wurtzite GaN [P63mc], Cd on Ga's site next to Zn on Ga's site, net spin 1 μB at charge -1 and 0 μB at charge -2, in a metastable form at charge -2 | HISS (remark: the pair isn't bound at some charges; from an extrapolated curve; such barriers missed their lab check, and real ones can be far lower) | ΔEb for hole capture, q = -2 (classical, from potential energy curves along the configuration coordinate): 0.91 eV
a-InGaZnO (In:Ga:Zn = 3:2:1), O atom (bonded to 2 In and 1 Ga; 2.75 Å from the defect) at an O vacancy with one H 2.0 Å away (charge -1; as H on metal; the missing O was bonded to 3 In and 1 Ga; the metals nearest to the vacant site are Ga at 1.8 Å, In at 1.8 Å, In at 2.2 Å, In at 2.4 Å and Ga at 3.8 Å) | r²SCAN (remark: such values missed their lab check; a learned potential made the glass; it may ionize in a larger cell; metals trap two of the electrons, and in HSE06 such forms are almost never as stable as charge +1) | nuclear quadrupole coupling constant C_Q of ¹⁷O: 4.97 MHz | asymmetry parameter η of the electric field gradient tensor: 0.23
cubic AlOs [Pm-3m, cubic], Zn diffusion via vacancies, substitutional on the Al site, paired with V_Al | optB86b-vdW on r2SCAN geometries (remark: not checked against measurements; in the lowest pair an atom of Os has filled the Al vacancy and left its own site empty) | Eb(solute–vacancy), with Eb > 0 for attraction: 0.24 eV
amorphous ternary oxide containing gallium and zinc in a mole ratio of 2 to 1, O atom (neighbours Ga at 1.81 Å (which has 4 O), Ga at 1.85 Å (4 O), Zn at 2.00 Å (4 O)), sample 7, generated by quenching, no defect introduced, smeared by 1 eV, energy axis anchored to the peak position measured for ZnO | LAK with a full core hole on r2SCAN geometries (remark: not checked against measurements; a learned potential made the glass) | absolute height of the 1st of 3 peaks in the oxygen K-edge absorption spectrum: 1.10 Mb | O K-edge absorption cross section at the 2nd of 3 peaks: 0.66 Mb | σ_peak (O K-edge XAS, peak 3 of 3): 0.36 Mb